First-principles data

Nb2WCo4Ni [Pmmm] by TM (remark: doubtful: it includes the strain energy of another functional's geometry) -> enthalpy of formation -0.06 eV per atom
Li2InNiF8 [Cmmm], at 3 GPa by HSE12 -> maximum spin magnetic moment on a single atom 0.913 μB